Computed values

Q: What does HSE06 give for B on Si's site next to a vacancy of O in α-quartz SiO2 [P3221] (in its lowest form at each charge) (remark: not checked against measurements)?
A: The change in formation energy at a hydrostatic volume change of -1.5% (charge +1, Fermi level at the valence band top) is -37 meV, the change in formation energy at a hydrostatic volume change of +1.5% (charge +1, Fermi level at the valence band top) is 42 meV, the change in formation energy at -2% biaxial strain in the (001) plane (charge +1, Fermi level at the valence band top) is -77 meV, the change in formation energy at +2% biaxial strain in the (001) plane (charge +1, Fermi level at the valence band top) is 96 meV, the change in formation energy at -1% strain under uniaxial stress along [100] in the most favourable orientation (charge +1, Fermi level at the valence band top) is -70 meV and the change in formation energy at +1% strain under uniaxial stress along [100] in the most favourable orientation (charge +1, Fermi level at the valence band top) is 1 meV.

Q: What does HSE06 give for C on O's site in MgO [Fm-3m] (in its lowest form at each charge) (remark: the supercell may bias an open shell's anisotropy; not checked against measurements)?
A: The change in formation energy at a hydrostatic volume change of -1.5% (charge -1, Fermi level at the valence band top) is 154 meV, the change in formation energy at a hydrostatic volume change of +1.5% (charge -1, Fermi level at the valence band top) is -151 meV, the change in formation energy at -2% biaxial strain in the (001) plane in the most favourable orientation (charge -1, Fermi level at the valence band top) is 228 meV, the change in formation energy at +2% biaxial strain in the (001) plane in the most favourable orientation (charge -1, Fermi level at the valence band top) is -300 meV, the change in formation energy at -1% strain under uniaxial stress along [110] in the most favourable orientation (charge -1, Fermi level at the valence band top) is 8 meV and the change in formation energy at +1% strain under uniaxial stress along [110] in the most favourable orientation (charge -1, Fermi level at the valence band top) is -133 meV.

Task: estimate the HSE06 result for a boron-on-silicon substitution paired with a boron-on-carbon substitution in 4H-carborundum [P6₃mc, hexagonal] (most favourable atomic arrangement for each defect charge) (remark: not checked against measurements).
Answer: change in formation energy at a hydrostatic volume change of -1.5% (charge -1, Fermi level at the valence band top) -30 meV, change in formation energy at a hydrostatic volume change of +1.5% (charge -1, Fermi level at the valence band top) 24 meV, change in formation energy at -2% biaxial strain in the (001) plane (charge -1, Fermi level at the valence band top) -212 meV, change in formation energy at +2% biaxial strain in the (001) plane (charge -1, Fermi level at the valence band top) -42 meV, change in formation energy at -1% strain under uniaxial stress along [100] in the most favourable orientation (charge -1, Fermi level at the valence band top) -102 meV and change in formation energy at +1% strain under uniaxial stress along [100] in the most favourable orientation (charge -1, Fermi level at the valence band top) -35 meV

Q: What does HSE06 give for a titanium-on-tin substitution in rutile tin(IV) oxide [P4₂/mnm, tetragonal] (most favourable atomic arrangement for each defect charge) (remark: not checked against measurements)?
A: The change in formation energy at a hydrostatic volume change of -1.5% (charge 0) is -102 meV, the change in formation energy at a hydrostatic volume change of +1.5% (charge 0) is 97 meV, the change in formation energy at -2% biaxial strain in the (001) plane (charge 0) is -128 meV, the change in formation energy at +2% biaxial strain in the (001) plane (charge 0) is 97 meV, the change in formation energy at -1% strain under uniaxial stress along [100] (charge 0) is -12 meV and the change in formation energy at +1% strain under uniaxial stress along [100] (charge 0) is 12 meV.

Task: estimate the HSE06 result for a copper-on-gallium substitution in β-gallium sesquioxide (most favourable atomic arrangement for each defect charge) (remark: the supercell may bias an open shell's anisotropy; not checked against measurements).
Answer: change in formation energy at a hydrostatic volume change of -1.5% (charge -1, Fermi level at the valence band top) 52 meV, change in formation energy at a hydrostatic volume change of +1.5% (charge -1, Fermi level at the valence band top) -53 meV, change in formation energy at -2% biaxial strain in the (001) plane (charge -1, Fermi level at the valence band top) 93 meV, change in formation energy at +2% biaxial strain in the (001) plane (charge -1, Fermi level at the valence band top) -221 meV, change in formation energy at -1% strain under uniaxial stress along [100] (charge -1, Fermi level at the valence band top) -12 meV and change in formation energy at +1% strain under uniaxial stress along [100] (charge -1, Fermi level at the valence band top) 8 meV

Q: What does HSE06 give for Si on Al's site next to a vacancy of Al in α-Al2O3 [R-3c] (in its lowest form at each charge) (remark: not checked against measurements)?
A: The change in formation energy at a hydrostatic volume change of -1.5% (charge -2, Fermi level at the valence band top) is 4 meV, the change in formation energy at a hydrostatic volume change of +1.5% (charge -2, Fermi level at the valence band top) is -21 meV, the change in formation energy at -2% biaxial strain in the (001) plane (charge -2, Fermi level at the valence band top) is -348 meV, the change in formation energy at +2% biaxial strain in the (001) plane (charge -2, Fermi level at the valence band top) is -194 meV, the change in formation energy at -1% strain under uniaxial stress along [100] in the most favourable orientation (charge -2, Fermi level at the valence band top) is -57 meV and the change in formation energy at +1% strain under uniaxial stress along [100] in the most favourable orientation (charge -2, Fermi level at the valence band top) is -32 meV.

Task: estimate the HSE06 result for a gallium-on-aluminum substitution in wurtzite aluminium nitride (most favourable atomic arrangement for each defect charge) (remark: not checked against measurements).
Answer: change in formation energy at a hydrostatic volume change of -1.5% (charge 0) 41 meV, change in formation energy at a hydrostatic volume change of +1.5% (charge 0) -39 meV, change in formation energy at -2% biaxial strain in the (001) plane (charge 0) 60 meV, change in formation energy at +2% biaxial strain in the (001) plane (charge 0) -55 meV, change in formation energy at -1% strain under uniaxial stress along [100] (charge 0) 10 meV and change in formation energy at +1% strain under uniaxial stress along [100] (charge 0) -10 meV

Task: estimate the HSE06 result for a native oxygen interstitial paired with a hydrogen interstitial in monoclinic zirconium(IV) oxide [P2₁/c, monoclinic] (most favourable atomic arrangement for each defect charge) (remark: not checked against measurements).
Answer: change in formation energy at a hydrostatic volume change of -1.5% (charge -1, Fermi level at the valence band top) 90 meV, change in formation energy at a hydrostatic volume change of +1.5% (charge -1, Fermi level at the valence band top) -61 meV, change in formation energy at -2% biaxial strain in the (001) plane (charge -1, Fermi level at the valence band top) 148 meV, change in formation energy at +2% biaxial strain in the (001) plane (charge -1, Fermi level at the valence band top) -40 meV, change in formation energy at -1% strain under uniaxial stress along [100] (charge -1, Fermi level at the valence band top) 0 meV and change in formation energy at +1% strain under uniaxial stress along [100] (charge -1, Fermi level at the valence band top) 8 meV

Q: What does HSE06 give for a vacant oxygen site in wurtzite zinc monoxide (most favourable atomic arrangement for each defect charge) (remark: not checked against measurements)?
A: The change in formation energy at a hydrostatic volume change of -1.5% (charge +2, Fermi level at the valence band top) is 194 meV, the change in formation energy at a hydrostatic volume change of +1.5% (charge +2, Fermi level at the valence band top) is -197 meV, the change in formation energy at -2% biaxial strain in the (001) plane (charge +2, Fermi level at the valence band top) is 324 meV, the change in formation energy at +2% biaxial strain in the (001) plane (charge +2, Fermi level at the valence band top) is -398 meV, the change in formation energy at -1% strain under uniaxial stress along [100] (charge +2, Fermi level at the valence band top) is 81 meV and the change in formation energy at +1% strain under uniaxial stress along [100] (charge +2, Fermi level at the valence band top) is -21 meV.

Q: What does HSE06 give for a native silicon interstitial in β-trisilicon tetranitride (most favourable atomic arrangement for each defect charge) (remark: not checked against measurements)?
A: The change in formation energy at a hydrostatic volume change of -1.5% (charge +2, Fermi level at the valence band top) is 100 meV, the change in formation energy at a hydrostatic volume change of +1.5% (charge +2, Fermi level at the valence band top) is -99 meV, the change in formation energy at -2% biaxial strain in the (001) plane (charge +2, Fermi level at the valence band top) is 417 meV, the change in formation energy at +2% biaxial strain in the (001) plane (charge +2, Fermi level at the valence band top) is -385 meV, the change in formation energy at -1% strain under uniaxial stress along [100] in the most favourable orientation (charge +2, Fermi level at the valence band top) is 55 meV and the change in formation energy at +1% strain under uniaxial stress along [100] in the most favourable orientation (charge +2, Fermi level at the valence band top) is -69 meV.

Task: estimate the PBEsol result for ruthenium on a lattice site in bcc elemental tantalum (remark: this method missed its lab check).
Answer: change in formation energy at a hydrostatic volume change of -1.5% -101 meV, change in formation energy at a hydrostatic volume change of +1.5% 99 meV, change in formation energy at -2% biaxial strain in the (110) plane -135 meV, change in formation energy at +2% biaxial strain in the (110) plane 117 meV, change in formation energy at -1% strain under uniaxial stress along [100] -17 meV and change in formation energy at +1% strain under uniaxial stress along [100] 18 meV

Q: What does HSE06 give for Na on C's site in C [Fd-3m] (in its lowest form at each charge) (remark: the spin is unsure)?
A: The change in formation energy at a hydrostatic volume change of -1.5% (charge -1, Fermi level at the valence band top) is 468 meV, the change in formation energy at a hydrostatic volume change of +1.5% (charge -1, Fermi level at the valence band top) is -462 meV, the change in formation energy at -2% biaxial strain in the (001) plane in the most favourable orientation (charge -1, Fermi level at the valence band top) is 859 meV, the change in formation energy at +2% biaxial strain in the (001) plane in the most favourable orientation (charge -1, Fermi level at the valence band top) is -1433 meV, the change in formation energy at -1% strain under uniaxial stress along [110] in the most favourable orientation (charge -1, Fermi level at the valence band top) is 190 meV and the change in formation energy at +1% strain under uniaxial stress along [110] in the most favourable orientation (charge -1, Fermi level at the valence band top) is -362 meV.